Computed values

When a dilute Se solute in orthorhombic TiTa₂C₃ (space group Immm, orthorhombic) is calculated with r2SCAN, the dilute heat of solution of Se is 2.34 eV, the solution energy of Se referenced to its chemical potential at saturation is 3.71 eV and the ΔV per Se atom is 13.9 Å^3.